Calculated properties

hafnium tantalum gallium carbide HfTaGaC (P-3m1, No. 164), (10-10) face, 13.7 Å film by SevenNet-0 (machine-learned potential) → surface energy 2.1 J/m²
hexagonal La2O2S (P-3m1, No. 164), (11-20) face, 8.0 Å film by r2SCAN → surface energy 1.0 J/m²
hafnium zirconium carbide HfZrC (P3m1, No. 156), (11-20) face, 4.9 Å film by r2SCAN+SOC (remark: doubtful: it includes the strain energy of another functional's geometry) → surface energy 2.5 J/m²
zirconium tantalum molybdenum carbide Zr2Ta2MoC5 (Imm2, No. 44), (0 1 0) face, 6.8 Å film by HSE06 (remark: doubtful: it includes the strain energy of another functional's geometry) → surface energy 1.5 J/m²
cesium ytterbium chloride Cs2YbCl4 (I4/mmm, No. 139), (1 0 0) face, 5.3 Å film by r2SCAN → surface energy 0.2 J/m²
rhodium zinc antimonide Rh4Zn3Sb (I4/mmm, No. 139), (1 0 0) face, 10.8 Å film by r2SCAN+D3(BJ) → surface energy 2.0 J/m²
CaAuAs (P63mc), (11-20) surface, 6.6 Å film by r2SCAN (remark: doubtful) → surface energy 0.7 J/m²
intermetallic Co2AuCuSn4 (P-3m1, No. 164), (11-20) face, 10.1 Å film by HSE06 (remark: doubtful: it includes the strain energy of another functional's geometry) → surface energy 1.2 J/m²
LaPdGeN (P4/nmm, No. 129), (1 0 0) face, 3.9 Å film by HSE06 (remark: doubtful: it includes the strain energy of another functional's geometry) → surface energy 0.9 J/m²
MgSc2SnO6 (P-3m1), (10-10) surface, 5.8 Å film by HSEsol (remark: doubtful: it includes the strain energy of another functional's geometry) → surface energy 0.9 J/m²
Sr4RhAg (C2/c), (110) surface, 14.3 Å film by optB88-vdW (remark: doubtful: it includes the strain energy of another functional's geometry) → surface energy 0.6 J/m²
Ta4Ir5Zn (P4/mmm), (101) surface, 11.4 Å film by r2SCAN+rVV10 (remark: doubtful: it includes the strain energy of another functional's geometry) → surface energy 3.3 J/m²
intermetallic Pt2Ag3 (I4/mmm, No. 139), (1 0 1) face, 5.5 Å film by PBEsol → surface energy 1.6 J/m²
magnesium nitride Mg3N2 (R-3c, No. 167), (11-20) face, 10.8 Å film by LDA (remark: doubtful: it includes the strain energy of another functional's geometry) → surface energy 1.9 J/m²
intermetallic CaSc2Pt3 (P4/mmm, No. 123), (1 0 1) face, 12.4 Å film by rev-vdW-DF2 (remark: doubtful: it includes the strain energy of another functional's geometry) → surface energy 1.7 J/m²
Ba3Ca (P4/mmm), (110) surface, 16.9 Å film by r2SCAN → surface energy 0.4 J/m²
intermetallic ScPt2Zn (I-4m2, No. 119), (1 0 0) face, 3.8 Å film by SCAN+rVV10 (remark: doubtful: it includes the strain energy of another functional's geometry) → surface energy 1.7 J/m²
intermetallic Au3AgCu2 (P4/mmm, No. 123), (1 1 0) face, 8.0 Å film by PET-OMat-S (machine-learned potential) → surface energy 1.0 J/m²
vanadium rhodium carbide V2RhC (R3m, No. 160), (11-20) face, 5.7 Å film by MACE-MPA-0 (machine-learned potential) → surface energy 2.8 J/m²
Ti2NbZn3 (P4/mmm), (110) surface, 6.0 Å film by LDA (remark: doubtful: it includes the strain energy of another functional's geometry) → surface energy 2.2 J/m²
magnesium rhodium germanide Mg2Rh3Ge2 (R-3m, No. 166), (10-11) face, 10.9 Å film by OFR2 (remark: doubtful: it includes the strain energy of another functional's geometry) → surface energy 1.7 J/m²
intermetallic SrAuAg2 (R3m, No. 160), (11-20) face, 4.7 Å film by HSE06 (remark: doubtful: it includes the strain energy of another functional's geometry) → surface energy 0.7 J/m²
intermetallic Ta12Cr (R-3m, No. 166), (10-11) face, 13.8 Å film by HSE12 (remark: doubtful: it includes the strain energy of another functional's geometry) → surface energy 2.7 J/m²
hafnium zirconium cobalt silicide HfZrCoSi2 (I-4m2, No. 119), (1 0 0) face, 5.7 Å film by r2SCAN (remark: doubtful: it includes the strain energy of another functional's geometry) → surface energy 1.7 J/m²